First-principles data

monoclinic NiAgCu2Al6 (space group Cm, no. 8) by LDA → D(E) averaged from about 0.4 eV below to about 0.4 eV above E_F 0.252 states/eV per atom
tetragonal La2AgAu3Sn4 (space group P-4m2, no. 115) by r²SCAN+SOC → D(E) averaged from about 0.4 eV below to about 0.4 eV above E_F 0.364 states/eV per atom
tetragonal TaNi (space group P4/mmm, no. 123) by r2SCAN → lattice parameter along the a axis 2.737 Å, length of lattice vector c 3.743 Å
tetragonal GaSb (space group P4_2/mnm, no. 136), neutral gallium-on-antimony antisite defect, supercell of 32 atoms, under gallium-rich conditions by PET-OMAD-S (machine-learned potential) → defect formation enthalpy ΔH_f 0.92 eV
orthorhombic TaW3Mo8 (space group Immm, no. 71) by WC (remark: doubtful: it includes the strain energy of another functional's geometry) → formation energy -0.05 eV per atom
tetragonal Ta2S (space group P4/nmm, no. 129) by rVV10 → formation energy -0.61 eV per atom
BaMgGe (space group P213) by HSE06 → calculated widest band gap in the vicinity of the Fermi level 0.823 eV, calculated HOMO-LUMO gap 0.823 eV
W3MoS2Te6 (space group Pmm2), neutral S-on-W antisite (site 2 of 3), 48-atom cell, from the pure elements by r²SCAN+rVV10 → defect formation enthalpy ΔH_f 3.75 eV
hexagonal Mn6BSi2 (space group P-62m, no. 189) by PBEsol+DMFT → calculated bandgap energy 0.00 eV
monoclinic Sb2AsS2 (space group C2/m, no. 12), 2D form, thickness of 3 layers by HSE06+D3 → calculated direct band gap 1.246 eV
Li2TlCl3 (space group Immm), (010) surface, 7.7 Å film by PBEsol → surface formation energy 0.16 J/m2
orthorhombic CeIrSb (space group Pnma, no. 62) by HSE06 → calculated HOMO-LUMO gap 0.000 eV
triclinic FePdNi3 (space group P-1, no. 2) by PET-OMat-S (machine-learned potential) → G_Hill 75.27 GPa, VRH Young's modulus 197.6 GPa, Poisson's ratio (Hill) 0.312, v_L (polycrystal) 5.424 km/s, polycrystalline transverse sound velocity 2.833 km/s, Debye temperature from elastic constants 412.4 K
hexagonal URhIn(10-10) slab (space group P-62m, no. 189), t_film = 12.3 Å by HSE06 → calculated bandgap energy 0.00 eV
Cs4BaCaCl4IBr3 (space group Amm2) by r2SCAN (remark: doubtful: the cell and its end members may not have kept one structure) → mixing enthalpy with respect to Amm2 Cs4Ca2Cl4IBr3 and Amm2 Cs4Ba2Cl4IBr3 -3.809 meV/atom
anticotunnite Li2O(001) slab, t_film = 11.7 Å by HSE06 → surface formation energy 0.62 J/m2